r2SCAN+rVV10 predicts that the band of the antisymmetric Si-H stretch of SiH3 bonded to Si (one mode per cell) at the reacting site after the step SiH3Cl(g) → SiH3* + Cl* (at two bonded surface atoms (bare Si and bare Si)) on otherwise hydrogen-terminated Si(110) surface (supercell cross-section 1.3 nm²) (remark: not checked against measurements; this method's intensities are noisy on Si and Ge, and weak ones by twofold or more; the product may have lower forms) has an infrared band strength per cell for out-of-plane polarisation of 5.3 km/mol.

PBEsol predicts that the band of the scissor of NH2 bonded to Si (3 modes per cell) at the reacting site before the step N-H* + HfCp(NMe2)3 → N-Hf(C5H5)(NMe2)2* + HNMe2 on β-Si$_3$N$_4$(0001) functionalized with NH$_2$ at 6.0/nm² and NH at 6.0/nm² (supercell cross-section 1.5 nm²) (remark: not checked against measurements) has an infrared band strength per cell for out-of-plane polarisation of 86 km/mol.

PBEsol predicts that the band of the bend of OH bonded to Ge (the lower in wavenumber of 2 such; one mode per cell) at the reacting site after the step O-H* + Hf(NEtMe)4 → O-Hf(NEtMe)3* + HNEtMe on Ge(100)-(2×1), with one OH and one H on each dimer, and every OH on the same side of the row (1.3 nm² cell) (remark: not checked against measurements; the product may have lower forms) has an infrared band strength per cell for out-of-plane polarisation of 19 km/mol.

r2SCAN+rVV10 gives the band of the C-H stretch of CH3 bonded to N (the 5th highest in wavenumber of 5 such; one mode per cell) at the reacting site after the step Hf(NMe2)4 → Hf(NMe2)3* + NMe2* on bare Ru(0001) (1.0 nm² cell) (remark: not checked against measurements; the product may have lower forms) an infrared band strength per cell for out-of-plane polarisation of 1.3 km/mol.

rev-vdW-DF2 predicts that the band of the torsion of OH bonded to Hf (one mode per cell) at the reacting site before the step Hf-O-H* + SiH3(NiPr2) → Hf-O-SiH3* + HNiPr2 (earlier: HfCl4 binds at O-H and loses Cl as HCl, then H2O replaces the grafted group's Cl with OH, releasing HCl (three times)) on α-cristobalite SiO$_2$(101) slab bearing 4.9 single silanols (≡Si-OH) per square nanometer of surface (supercell cross-section 1.6 nm²) (remark: not checked against measurements; less sure, as it couples to atoms that were held) has an infrared band strength per cell for out-of-plane polarisation of 18 km/mol.

r2SCAN+rVV10 predicts that the band of the bend of OH bonded to Ga (one mode per cell) at the reacting site after the step H2O(g) → OH* + H* (at two bonded surface atoms (bare Ga and bare N)) on clean GaN(10-10) (1.3 nm² cell) (remark: not checked against measurements; the product may have lower forms) has an infrared band strength per cell for out-of-plane polarisation of 56 km/mol.

PBEsol predicts that the band of the rock of SiH3 bonded to O (the lower in wavenumber of 2 such; one mode per cell) at the reacting site after the step O-H* + SiH3(NSi2H6) → O-SiH3* + disilazane on surface-hydroxylated α-Al$_2$O$_3$(0001) with bridge-bonded OH at an areal density of 15.3 nm⁻² (supercell cross-section 1.4 nm²) (remark: not checked against measurements; the product may have lower forms) has an infrared band strength per cell for out-of-plane polarisation of 0.1 km/mol.

rev-vdW-DF2 predicts that the band of the Ge-H stretch of GeH bonded to Ge and two Si (one mode per cell) at the reacting site before the step Si-H* + MoO2Cl2 → Si-MoO2Cl* + HCl on H-passivated Si$_{0.5}$Ge$_{0.5}$(100)-2×1 surface with one H atom per dimer atom (supercell cross-section 1.2 nm²) (remark: not checked against measurements; one random arrangement of the alloy) has an infrared band strength per cell for out-of-plane polarisation of 18 km/mol.